crystal; symmetry; theory; √⟨u²⟩ per Cartesian component for Sc at 298 K [Å]; √⟨u²⟩ per Cartesian component for In at 298 K [Å]; √⟨u²⟩ per Cartesian component for O at 298 K [Å]
ScInO3; P63/mmc; r²SCAN; 0.066; 0.069; 0.079